Calculated properties

HSE06 run on CoPd5 [P-62m] (remark: doubtful: the run may have ended in a false, metastable or unconverged electronic or spin state) finished: lowest zone-center optical phonon frequency (negative if imaginary) = -190.7 cm^-1
PBEsol run on TaTiSi [I4/mmm, No. 139] finished: lowest zone-center optical phonon frequency (negative if imaginary) = 101.5 cm^-1
r2SCAN+rVV10 run on molybdenum trisulfide [Pnma, No. 62] finished: lowest zone-center optical phonon frequency (negative if imaginary) = 32.85 cm^-1
r2SCAN run on WTa3 [Cmmm, No. 65] finished: lowest zone-center optical phonon frequency (negative if imaginary) = 72.31 cm^-1, dimensionless electron–phonon coupling λel-ph = 0.712, electron mean free path at 300 K = 4.867 nm
PBEsol run on geikielite (MgTiO3) [R-3], +1% biaxial strain in the (11-20) plane finished: lowest zone-center optical phonon frequency (negative if imaginary) = 216.6 cm^-1, mean high-frequency relative permittivity = 4.744, isotropically averaged refractive index n(λ → ∞) = 2.178 [experiment: unstrained MgTiO3 (geikielite (hexagonal), R-3): refractive index 2.19 (mean index)]
HSE06 run on LaPdGe2Si [I4mm, No. 107], (100) in-plane biaxial strain of +2% finished: lowest zone-center optical phonon frequency (negative if imaginary) = 86.86 cm^-1
rVV10 run on TlBiCl6 [P312], on the lattice of InBiCl6 finished: lowest zone-center optical phonon frequency (negative if imaginary) = 29.16 cm^-1
PBEsol run on Cs2GeCl5Br [I4mm, No. 107], under uniaxial strain of +1.6% in the [110] direction finished: lowest zone-center optical phonon frequency (negative if imaginary) = 43.22 cm^-1
PET-MAD-S 1.6 (machine-learned potential) run on SrAuSi [I-4m2, No. 119] finished: lowest zone-center optical phonon frequency (negative if imaginary) = 60.97 cm^-1
PBEsol run on Ti2PdNi3Al2 [P-4m2] finished: lowest zone-center optical phonon frequency (negative if imaginary) = 67.81 cm^-1
PET-OMat-S (machine-learned potential) run on Pt7Ni2 [P-31m, No. 162], external pressure of 2.5 GPa finished: lowest zone-center optical phonon frequency (negative if imaginary) = 61.46 cm^-1
AM05 run on V3Al [P4/mmm, No. 123], (100) in-plane biaxial strain of -2.4% finished: lowest zone-center optical phonon frequency (negative if imaginary) = 184.7 cm^-1
r2SCAN run on Pb4SeS2Te [Pmmm] finished: lowest zone-center optical phonon frequency (negative if imaginary) = -73.55 cm^-1
r2SCAN run on Sn4MgS5 [R-3m, No. 166] finished: lowest zone-center optical phonon frequency (negative if imaginary) = -26.70 cm^-1
HSE06 run on Cd3SnSe2Te2 [Fmm2, No. 42] finished: lowest zone-center optical phonon frequency (negative if imaginary) = 20.23 cm^-1
rev-vdW-DF2 run on CsK2Br3 [I4/mmm, No. 139] finished: lowest zone-center optical phonon frequency (negative if imaginary) = 23.86 cm^-1
r2SCAN run on PtIr2Cu3 [P-6m2], on the lattice of PtNi2Cu3 finished: lowest zone-center optical phonon frequency (negative if imaginary) = 51.20 cm^-1
vdW-DF-cx run on β-silver cadmium iodide [I-42m, No. 121], (100) in-plane biaxial strain of -1.2% finished: lowest zone-center optical phonon frequency (negative if imaginary) = 26.64 cm^-1
MACE-MPA-0 (machine-learned potential) run on AgNi4Zn5 [P4/mmm] finished: lowest zone-center optical phonon frequency (negative if imaginary) = 56.45 cm^-1
MACE-MPA-0 (machine-learned potential) run on chalcopyrite CdSiAs2 [I-42d] finished: lowest zone-center optical phonon frequency (negative if imaginary) = 45.13 cm^-1
PET-MAD-S 1.6+D3(BJ) (machine-learned potential) run on ZrSn3S7Se [P3m1], +1.12% shear strain between [11-20] and [1-100] finished: lowest zone-center optical phonon frequency (negative if imaginary) = 19.27 cm^-1
r2SCAN run on SrMg2TeO6 [R-3] finished: lowest zone-center optical phonon frequency (negative if imaginary) = 103.1 cm^-1, mean high-frequency relative permittivity = 3.193, isotropically averaged refractive index n(λ → ∞) = 1.787, birefringence (ne − no) = 0.050
PBEsol run on Ru3Ga [Fm-3m, No. 225] finished: lowest zone-center optical phonon frequency (negative if imaginary) = 183.2 cm^-1
r2SCAN run on Ba2MnZn2As2O2 [I4/mmm] finished: lowest zone-center optical phonon frequency (negative if imaginary) = 61.81 cm^-1
PBEsol run on Y2ZnIn [Fm-3m, No. 225], (110) in-plane biaxial strain of +1% finished: lowest zone-center optical phonon frequency (negative if imaginary) = 100.7 cm^-1
BEEF-vdW run on B5N2P2As [I-4m2, No. 119], external pressure of 5 GPa finished: lowest zone-center optical phonon frequency (negative if imaginary) = 168.0 cm^-1
PBEsol+SOC run on ThOsH6 [R-3m, No. 166], external pressure of 4 GPa finished: lowest zone-center optical phonon frequency (negative if imaginary) = 82.30 cm^-1
r2SCAN+D3(BJ) run on magnesium orthosilicate [Fd-3m, No. 227], (001) in-plane biaxial strain of -3.6% finished: lowest zone-center optical phonon frequency (negative if imaginary) = 204.8 cm^-1, mean high-frequency relative permittivity = 2.882, isotropically averaged refractive index n(λ → ∞) = 1.698, birefringence (ne − no) = 0.025 [experiment: unstrained Mg2SiO4 (forsterite, Pnma): size of the birefringence 0.035 (at 589 nm, gamma minus alpha); unstrained Mg2SiO4 (olivine): refractive index 1.651 (at 589 nm, mean index)]
HSE06 run on Ni4NbWAl6 [C2/m, No. 12] finished: lowest zone-center optical phonon frequency (negative if imaginary) = 62.36 cm^-1
MACE-MPA-0 (machine-learned potential) run on BaSr2Mg [P4/mmm, No. 123] finished: lowest zone-center optical phonon frequency (negative if imaginary) = 50.35 cm^-1
SG4 run on CaPdAl6 [P4/mmm, No. 123], (001) in-plane biaxial strain of -2.4% finished: lowest zone-center optical phonon frequency (negative if imaginary) = 106.7 cm^-1
PET-OMat-S+D3(BJ) (machine-learned potential) run on Sn2SiS2Se4 [P3m1, No. 156], external pressure of 3 GPa finished: lowest zone-center optical phonon frequency (negative if imaginary) = 29.77 cm^-1